First-principles data

When the Ge(NH₂)₃ + F⁺ + 2e⁻ channel in the electron ionization of gas-phase GeF(NH₂)₃ is calculated with ωB97M-V//ωB97X-D3(BJ) (remark: not checked against measurements), the Eth (thermochemical, 0 K) is 23.04 eV.
When gaseous Mo(NH2O)(OH)I2 is calculated with ωB97M-V//ωB97X-D3(BJ), the GS spin multiplicity is 3.
We ran r²SCAN+rVV10 on anatase TiO2 with 1 Ga for Ti and 1 Ta for Ti in 8 formula units (lowest arrangement found, stress-free, space group P-42m, the ideal anatase cell's axes a ≤ b) (remark: not checked against measurements) and found that its lattice parameter a is 3.778 Å, its lattice parameter b is 3.778 Å, its c-axis lattice constant is 9.669 Å and its formula-unit volume is 34.51 Å^3.
We ran LAK on r²SCAN geometries on an In atom (bonded to 6 O at 2.03 to 2.36 Å) in a-In₂O₃ (quenched sample no. 2, free of defects) (remark: such values missed their lab check, which had only other elements; a learned potential made the glass) and found that its C_Q(¹¹⁵In) is 175 MHz.
When Ti at the coincidence-site-lattice interface Ru(0001)/β-Si₃N₄(0001) (lowest-energy site, one solute atom per 1.58 nm², 25:3 surface unit cell match, twist angle 30°, Si₃N₄ strain 2.6% and 2.6%) is calculated with r2SCAN meta-GGA (remark: an idealized interface, with no sites tried inside the Si3N4), the closest Ti-N separation at the solute atom is 2.00 Å, the closest Ti-Ru separation at the solute atom is 2.62 Å, the q_Bader of the Ti solute is 1.57 e and the Voronoi volume of the Ti solute is 15.0 Å^3.
We ran DFT-LDA on polar orthorhombic (Pca21) HfO2 ((011) film at -3% biaxial strain, uniform polarization reversal through the tetragonal structure) (remark: not checked against measurements) and found that its polarisation switching barrier is 59.9 meV per formula unit and its spontaneous polarization Ps (half the switched charge along c) is 61.9 μC/cm².
We ran optB88-vdW//rev-vdW-DF2 on the surface reaction I2(ads) → 2 I(ads) on Si-terminated MoSi₂(112) (tetragonal phase) (remark: the same calculation in rev-vdW-DF2 missed its lab check; the saddle is mainly another motion than the bond's breaking) and found that its ETS − EIS, with the adsorbed reactant as initial state is 0.04 eV and its saddle-point energy with respect to the gaseous reactant is -1.26 eV.
We ran RPBE on rescaled r²SCAN geometries on an isolated 1.36 nm thick (110) slab of cubic iridium [Fm3̄m, cubic] (number of atomic layers N = 10) and found that its g(EF), electronic density of states per atom at the Fermi level is 1.26 states/(eV atom).
When the gas-phase reaction Al(N(CH3)2)2(dmap) → Al(N(CH3)2)2 + dmap (dmap: 1-dimethylamino-2-propoxide) is calculated with a collision-limit estimate on ωB97M(2)//PBE0-D3(BJ) with Lindemann falloff (remark: not checked against measurements), the log10 of the upper-bound first-order rate constant (s⁻¹) at 300 °C under 100 Pa of N₂ is -30.4.
When PH2(tBu) adsorbed on hydroxylated α-Al2O3(0001), with 15.3 bridging OH per nm² (undissociated, 0.73 molecules/nm²) is calculated with HSE06-D3//r²SCAN+rVV10 (remark: not checked against measurements), the ΔE_ads (negative means binding) is -0.62 eV.
When Si on Ga's site next to a vacancy of Ga in β-Ga2O3 [C2/m] (charge -1, spin 1/2, on the Ga site with 4 O at a mean 1.84 Å and the Ga site with 4 O at a mean 1.84 Å, about Cs symmetry, nucleus: Ga with 6 O at 1.91 to 2.12 Å, 2.01 Å from the atom with the most spin) is calculated with DD-PBE0 on HSE06 geometries (remark: this charge is never the stable one), the ⁶⁹Ga quadrupole coupling constant is 11.4 MHz and the net spin within the atom's Voronoi cell is -0.007 electrons.
We ran RPBE-D3//r²SCAN+rVV10 on atomic H adsorbed on bare anatase TiO2(101) (coverage 0.86 per nm²) (remark: not checked against measurements; a self-trapped state could be lower; the gap nearly closes, so it's sensitive to the cell and method) and found that its ΔE_ads (negative means binding) is -2.28 eV and its adsorption energy E_ads, with ½ E(H₂) as the adsorbate reference is 0.01 eV.
When a vacancy of N next to interstitial H in h-BN [P63/mmc] (at the measured lattice, charge 0, Cs symmetry, local vibrational mode: the only one, mainly a stretch of B-H) is calculated with r2SCAN meta-GGA, the harmonic vibrational wavenumber is 2679 cm⁻¹, the harmonic vibrational frequency of the deuterated defect (H → D) is 1979 cm⁻¹ and the mode frequency in the harmonic approximation with boron-10 substituted for one boron-11 atom 1.18 Å from the defect's hydrogen is 2690 cm⁻¹.
When interstitial hydrogen in amorphous indium gallium zinc oxide (In:Ga:Zn = 2:1:2) (model 3 (161 atoms/cell)) is calculated with HSE06 + transition-state theory with r²SCAN prefactors (remark: a learned potential made the glass; the activation energy is too high, to judge by measurements), the activation energy for defect diffusion (charge +1, 100–400 °C) is 0.99 eV and the log₁₀(D₀ / cm² s⁻¹) for charge state +1, 100–400 °C is -2.5.
We ran PBEsol on rescaled r²SCAN geometries on an isolated 0.57 nm thick (110) slab of tetragonal copper dialuminide [I4/mcm, tetragonal] (5 atomic layers, symmetric Al termination, as-cut d12 = 1.35 Å to the subsurface Al layer) and found that its g(EF), electronic density of states per atom at the Fermi level is 0.632 states/(eV atom).
We ran HSE06 band edges on the r²SCAN+rVV10 line-up on a shorted ferroelectric capacitor whose RuO₂(110) electrodes meet the P4mm BaTiO₃(001) film with their O planes (11 cation planes thick, ending in BaO, rutile RuO2 strained to fit the film, single domain) (remark: this method missed its lab check; an interface reacted; sensitive to spin) and found that its n-type Schottky barrier with polarisation pointing away from the interface is 1.22 eV, its electron Schottky barrier height with polarization pointing toward the interface is 1.18 eV, its Schottky barrier for holes ΦBp (P away from the contact) is 2.09 eV and its φBp at the interface where P points from the film into the electrode is 2.13 eV.
We ran HSE06-D3//r²SCAN+rVV10 on O3 adsorbed on Ge(100)-(2×1), with one OH and one H on each dimer, and every OH on the same side of the row (coverage 0.78 per nm², intact) (remark: not checked against measurements; at best metastable, as a reacted form is lower in r2SCAN+rVV10; a bond of the surface opens) and found that its ΔE_ads (negative means binding) is -1.12 eV.
When the etch step *Ga + *OH + HF(g) + H2O(g) → *Ga-F + H2O(g) + H2O(g) (HF turning OH into H2O, with H2O as the proton's relay) on GaN(101̄0) with all top-layer Ga and N atoms singly terminated by OH and H, respectively (A_cell = 0.99 nm²) is calculated with RPBE//r²SCAN+rVV10 (remark: not checked against measurements), the reaction barrier measured from the adsorbed initial state is 0.43 eV, the transition state energy ETS referenced to the free reactants is -0.14 eV, the reverse barrier from the adsorbed products is 0.26 eV and the ΔE_overall (maximum of later-state minus earlier-state energy, incl. desorption) is 0.43 eV.
When titanium at an interstitial site in β-silicon nitride (best-case growth conditions for incorporation, μ_Ti = -1.67 eV with the elemental standard state as zero) is calculated with r²SCAN with HSE06 band edges (remark: a lower state may be missing; not checked against measurements), the E_f(q = +2, EF = E_VBM) is -1.33 eV, the E_f(q = +1, EF = E_VBM) is 1.36 eV, the E_f(q = 0, EF = E_VBM) is 6.30 eV, the E_f(q = -1, EF = E_VBM) is 11.62 eV, the E_f(q = -2, EF = E_VBM) is 18.03 eV and the formation energy with the Fermi level at midgap is 4.24 eV.
When the reaction Sc(Cp)* + H* → Sc* + CpH* on Sc/Si-terminated ScSi(010) (axes c < a < b) is calculated with optB88-vdW//rev-vdW-DF2 (remark: this method puts whole depositions too far uphill; the program warned about an electronic state), the reaction energy with each species adsorbed separately is 1.81 eV.
We ran transition-state theory on ωB97M-V//r²SCAN+rVV10 on the reaction O-H* + Hf(OiPr)4 → O-Hf(OiPr)3* + iPrOH (Hf(OiPr)4 = tetraisopropoxohafnium) at a full inhibitor layer of bis(dimethylamino)dimethylsilane (bound by SiMe2(NMe2)2 + H* → SiC4H12N* + C2H7N; 2.1 per nm²), less one molecule per cell, on amorphous SiO2 with 4.1 OH per nm² (1.45 nm² cell, gas at 10 Pa) (remark: not checked against measurements; an unconfirmed saddle; one patch of a glass that a learned potential made; the reference layer relaxed to a lower form; the slab has a lower form; with estimated vibrations) and found that its log10 of the reverse rate constant in s⁻¹ at 250 °C is 4.9 and its log10 of the probability of reaction per gas-surface collision at 250 °C is 0.0.
When the gas-phase dissociative ionization e⁻ + CF3C≡CH → CF3CC + H⁺ + 2 e⁻ (parent molecule: 3,3,3-trifluoropropyne) is calculated with r²SCAN-D4//ωB97X-D3(BJ), the Eth (thermochemical, 0 K) is 19.22 eV.
When a Ga atom (bonded to 4 O at 1.80 to 1.98 Å) in amorphous gallium zinc oxide with an atomic Ga:Zn ratio of 5:1 (quenched sample no. 2, free of defects) is calculated with HSE06 on r²SCAN geometries (remark: such values missed their lab check; a learned potential made the glass; the sign means little, as η is near 1), the nuclear quadrupole coupling constant C_Q of ⁷¹Ga is 25.4 MHz.
When solid Ir(C8H8)(C5H5) (C8H8 has SMILES C1=CC=CC=CC=C1) (molecular crystal, P21/c symmetry, primitive-cell Z = 4, hypothetical structure with the Co analogue as template) is calculated with r²SCAN-D4//rev-vdW-DF2 (remark: the same calculation in rev-vdW-DF2 missed its lab check on differences between like compounds), the static sublimation energy without vibrational contributions is 96.3 kJ mol⁻¹, the subl. enthalpy (298 K, ΔE_static − 2RT approximation) is 91.4 kJ mol⁻¹ and the D4 dispersion contribution to the static sublimation energy is 61.7 kJ mol⁻¹.
When TS1 (aqueous Si–O cleavage by NH₂O⁻, Si(OH)₂F-OSiH₃ cluster model of SiO₂) (3 further explicit waters, etchant at 1 mol/L, associative path; at this point: Si-O forms) is calculated with ωB97M-V/SMD//B3LYP-D4, the Wiberg index of the scissile Si–O bond to the leaving group is 0.69, the charge of the central Si in Knizia's intrinsic atomic orbital scheme is 1.93 e, the IAO atomic charge on the departing O atom is -1.02 e and the Wiberg bond index of the forming Si–O bond is 0.22.
We ran RPA+rSE@PBEsol//r²SCAN+rVV10 on AlMe3 adsorbed on Si(111) with one F on each top Si atom (undissociated, 0.87 molecules/nm²) (remark: not checked against measurements; an idealized termination; counts from the monomer, though the vapour can be largely dimers) and found that its ΔE_ads (negative means binding) is -0.37 eV.
When an In atom (bonded to 5 O at 2.10 to 2.31 Å) in amorphous phase of In-Ga-Zn-O with 1:1:4 cation stoichiometry (quenched sample no. 3, free of defects) is calculated with r²SCAN with semicore states (remark: such values missed their lab check, which had only other elements; a learned potential made the glass), the C_Q(¹¹⁵In) is -150 MHz.
When CHC(C)O(ads) → CC(C)O(ads) + H(ads) on the Ru(101̄5) surface is calculated with optB88-vdW//rev-vdW-DF2 (remark: not checked against measurements), the reaction energy with each species adsorbed separately is 0.08 eV.
When the gas-phase reaction SiCl2(CH3)2 → SiCl(CH2)(CH3) + HCl is calculated with ωB97M-V//PBE0-D3(BJ) (remark: not checked against measurements), the reaction enthalpy ΔrH at T = 298 K is 333.2 kJ mol⁻¹.
When Mg-doped layered hexagonal ZnO (50% of cation sites, layers held flat) (epitaxially strained to the (0001) plane of the wurtzite phase at -3% biaxial strain, single Zn₂₄Mg₂₄O₄₈ SQS) is calculated with DFT (PBEsol) (remark: not checked against measurements), the lattice parameter a is 3.157 Å and the c-axis lattice parameter is 5.378 Å.
We ran PBE0-D3(BJ)/SMD//B3LYP-D4 on the aqueous oxidation of the Ge-Sn bond of GeH2(OH)-SnH3 (a cluster model of GeSn) by HO2⁻ (3 further explicit waters, etchant at 1 mol/L, one-step oxidation) (remark: this method missed its lab check) and found that its Gibbs free energy of the reactant complex relative to the separated reactants at 25 °C is 8.7 kJ mol⁻¹, its Gibbs energy of the transition state relative to the separated reactants (Ge-O forms, Sn-O forms, Ge-Sn breaks, O-O breaks and H transfer, 25 °C) is 55.1 kJ/mol and its relative Gibbs energy of the post-reaction complex (25 °C, separated reactants as zero) is -325.3 kJ mol⁻¹.
When the etch reaction ZnO(s) + 2 iPrOH(g) → Zn(OiPr)2(g) + H2O(g) of bulk ZnO [P63mc] is calculated with HSE06-D3(BJ)//r²SCAN+rVV10 (remark: only r2SCAN+rVV10 has a lab check's verdict), the total reaction energy per atom removed is 2.06 eV.